Computed values

Pb1 S1 Se1 Sn1 (R3m) by PBEsol => E_f -0.49 eV/atom
ordered SrHf₀.₅Zr₀.₅S₃ (I4/m) by BLYP (remark: doubtful: it includes the strain energy of another functional's geometry) => E_f -1.78 eV/atom
ordered CdSe₀.₇₅S₀.₂₅ (P-43m) by SevenNet-l3i5 (machine-learned potential) => E_f -0.63 eV/atom
In4Te2SeS, sheet by PBE+D3(BJ) (remark: doubtful: it includes the strain energy of another functional's geometry) => E_f -0.31 eV/atom
Bi3Sb3Se8S, sheet by PBEsol+D3(BJ) (remark: doubtful: it includes the strain energy of another functional's geometry) => E_f -0.19 eV/atom
C3 Ge2 Si4 Sn1 (P3m1) by PET-OMat-S (machine-learned potential) => E_f 0.37 eV/atom
PbCdTe2 (R-3m) by PET-OMat-S (machine-learned potential) => E_f -0.35 eV/atom
C1 S1 Tl2 V1 (P-6m2) by PET-OMat-S (machine-learned potential) => E_f 0.29 eV/atom
PdNiSi2 (Pmm2) by r2SCAN => E_f -0.39 eV/atom
C6 Mo1 Nb1 W4 (Cm) by SCAN (remark: doubtful: it includes the strain energy of another functional's geometry) => E_f -0.13 eV/atom
Al5 As2 N3 (I-4m2) by PBE => E_f -0.72 eV/atom
NaLiTa2O6 (R3) by PBE => E_f -2.75 eV/atom